At the r2SCAN level, ZnPd2 in #139 shows a magnetic moment of 0.00 μB per atom.

According to r2SCAN, V4As3 in C2/m has a magnetic moment of 0.00 μB per atom.